Simulation summary

At the r2SCAN meta-GGA level, hexagonal Sc₄AlGeN₂ in P6̄m2, No. 187 shows an average QTAIM charge of Sc of 1.61 e, an average QTAIM charge of Al of -1.20 e, an average QTAIM charge of Ge of -1.25 e and an average QTAIM charge of N of -1.99 e.
According to r2SCAN+rVV10, orthorhombic Hg₃Nb₂(SO₄)F₁₀ in Fdd2, No. 43 has an average QTAIM charge of Hg of 0.58 e, an average QTAIM charge of Nb of 3.13 e, an average QTAIM charge of S of 4.12 e, an average QTAIM charge of O of -1.37 e and an average QTAIM charge of F of -0.66 e.
According to r2SCAN meta-GGA, wurtzite GaP in P63mc has an average QTAIM charge of Ga of 0.92 e and an average QTAIM charge of P of -0.92 e.
According to r2SCAN+rVV10, monoclinic Y₄AlAt₅ in C2/m, No. 12 has an average QTAIM charge of Y of 1.52 e, an average QTAIM charge of Al of -2.32 e and an average QTAIM charge of At of -0.75 e.
At the r2SCAN meta-GGA level, monoclinic CaPtInSn in C2/m, No. 12 shows an average QTAIM charge of Ca of 1.39 e, an average QTAIM charge of Pt of -1.56 e, an average QTAIM charge of In of 0.09 e and an average QTAIM charge of Sn of 0.07 e.
According to r2SCAN+U, Cs2CeGe2O6 in R-3m has an average QTAIM charge of Cs of 0.85 e, an average QTAIM charge of Ce of 2.48 e, an average QTAIM charge of Ge of 1.80 e and an average QTAIM charge of O of -1.30 e.
According to r2SCAN meta-GGA, Pd4PtAg3 in C2/m has an average QTAIM charge of Pd of -0.05 e, an average QTAIM charge of Pt of -0.33 e and an average QTAIM charge of Ag of 0.18 e.
According to r2SCAN meta-GGA, tetragonal Pd₂CrSe₄ in P4₁22, No. 91 has an average QTAIM charge of Pd of 0.23 e, an average QTAIM charge of Cr of 1.21 e and an average QTAIM charge of Se of -0.42 e.
According to r2SCAN+U+rVV10, hexagonal RbVCl₃ in P6₃/mmc, No. 194 has an average QTAIM charge of Rb of 0.89 e, an average QTAIM charge of V of 1.41 e and an average QTAIM charge of Cl of -0.77 e.
According to r2SCAN meta-GGA, orthorhombic Dy₂FeC₄ in Ibam, No. 72 has an average QTAIM charge of Dy of 1.82 e, an average QTAIM charge of Fe of 0.62 e and an average QTAIM charge of C of -1.06 e.
At the r2SCAN meta-GGA level, Ca3Au2Sb in P-3m1 shows an average QTAIM charge of Ca of 1.40 e, an average QTAIM charge of Au of -1.26 e and an average QTAIM charge of Sb of -1.69 e.
According to r2SCAN+rVV10, rhombohedral Ba₃LaLuS₆ in R3̄c, No. 167 has an average QTAIM charge of Ba of 1.49 e, an average QTAIM charge of La of 1.87 e, an average QTAIM charge of Lu of 1.93 e and an average QTAIM charge of S of -1.38 e.
According to r2SCAN+rVV10, rhombohedral RbK₂AsCl₆ in R3, No. 146 has an average QTAIM charge of Rb of 0.86 e, an average QTAIM charge of K of 0.87 e, an average QTAIM charge of As of 1.39 e and an average QTAIM charge of Cl of -0.67 e.
According to r2SCAN+U, orthorhombic SrMn₃(PO₄)₃ in Imma, No. 74 has an average QTAIM charge of Sr of 1.72 e, an average QTAIM charge of Mn of 1.72 e, an average QTAIM charge of P of 3.86 e and an average QTAIM charge of O of -1.54 e.
According to r2SCAN+U, monoclinic Ba₅Mo₂O₁₀ in Cc, No. 9 has an average QTAIM charge of Ba of 1.57 e, an average QTAIM charge of Mo of 2.56 e and an average QTAIM charge of O of -1.29 e.
At the r2SCAN meta-GGA level, C14 Laves phase HoTc₂ shows an average QTAIM charge of Ho of 1.43 e and an average QTAIM charge of Tc of -0.72 e.
According to r2SCAN meta-GGA, orthorhombic Pd₈GeSb₂ in Immm, No. 71 has an average QTAIM charge of Pd of -0.21 e, an average QTAIM charge of Ge of 0.50 e and an average QTAIM charge of Sb of 0.60 e.
According to r2SCAN meta-GGA, hexagonal Na₃Ca₃GaP₄ in P6₃mc, No. 186 has an average QTAIM charge of Na of 0.81 e, an average QTAIM charge of Ca of 1.43 e, an average QTAIM charge of Ga of 0.69 e and an average QTAIM charge of P of -1.85 e.
At the r2SCAN+rVV10 level, triclinic C₁₃H₁₈BrNO₂S in P1̄, No. 2 shows an average QTAIM charge of C of 0.01 e, an average QTAIM charge of H of 0.06 e, an average QTAIM charge of O of -1.39 e, an average QTAIM charge of N of -1.42 e, an average QTAIM charge of S of 3.19 e and an average QTAIM charge of Br of -0.21 e.
At the r2SCAN meta-GGA level, monoclinic La₄RuAg in C2/c, No. 15 shows an average QTAIM charge of La of 0.94 e, an average QTAIM charge of Ru of -2.03 e and an average QTAIM charge of Ag of -1.73 e.
According to r2SCAN meta-GGA, Y2Pd3PtAl2 in P3m1 has an average QTAIM charge of Y of 1.78 e, an average QTAIM charge of Pd of -1.50 e, an average QTAIM charge of Pt of -2.23 e and an average QTAIM charge of Al of 1.58 e.
According to r2SCAN meta-GGA, orthorhombic Ba₃Mg₃Al₈ in Immm, No. 71 has an average QTAIM charge of Ba of 1.07 e, an average QTAIM charge of Mg of 0.88 e and an average QTAIM charge of Al of -0.73 e.
At the r2SCAN+rVV10 level, KErS2 in R-3m shows an average QTAIM charge of K of 0.80 e, an average QTAIM charge of Er of 1.98 e and an average QTAIM charge of S of -1.39 e.
According to r2SCAN meta-GGA, monoclinic PuFe₂Si₂ in C2/m, No. 12 has an average QTAIM charge of Pu of 1.37 e, an average QTAIM charge of Fe of -0.05 e and an average QTAIM charge of Si of -0.63 e.
According to r2SCAN+rVV10, monoclinic C₂₀H₁₂N₄S₂Se₂ in P2₁/c, No. 14 has an average QTAIM charge of C of 0.07 e, an average QTAIM charge of H of 0.06 e, an average QTAIM charge of N of -1.17 e, an average QTAIM charge of Se of 1.03 e and an average QTAIM charge of S of 0.21 e.
At the r2SCAN meta-GGA level, monoclinic Ba₄Rh₃O₁₀ in P2₁/c, No. 14 shows an average QTAIM charge of Ba of 1.61 e, an average QTAIM charge of Rh of 1.52 e and an average QTAIM charge of O of -1.10 e.
According to r2SCAN meta-GGA, monoclinic Y₆CuS₅ in C2/m, No. 12 has an average QTAIM charge of Y of 1.73 e, an average QTAIM charge of Cu of -2.14 e and an average QTAIM charge of S of -1.64 e.
According to r2SCAN meta-GGA, Pd4Ge in Cmmm has an average QTAIM charge of Pd of -0.15 e and an average QTAIM charge of Ge of 0.60 e.
At the r2SCAN+U level, monoclinic K₂InNpBr₆ in P2₁/c, No. 14 shows an average QTAIM charge of K of 0.87 e, an average QTAIM charge of In of 0.75 e, an average QTAIM charge of Np of 1.99 e and an average QTAIM charge of Br of -0.75 e.
According to r2SCAN+rVV10, monoclinic LiBr·2H₂O in P2₁/c, No. 14 has an average QTAIM charge of Li of 0.91 e, an average QTAIM charge of O of -1.27 e, an average QTAIM charge of H of 0.60 e and an average QTAIM charge of Br of -0.76 e.
According to r2SCAN+rVV10, hexagonal rubidium magnesium trichloride in P6₃/mmc, No. 194 has an average QTAIM charge of Rb of 0.89 e, an average QTAIM charge of Mg of 1.74 e and an average QTAIM charge of Cl of -0.88 e.
At the r2SCAN meta-GGA level, TiTaWIr in F-43m shows an average QTAIM charge of Ti of 1.44 e, an average QTAIM charge of Ta of 1.14 e, an average QTAIM charge of W of -0.65 e and an average QTAIM charge of Ir of -1.93 e.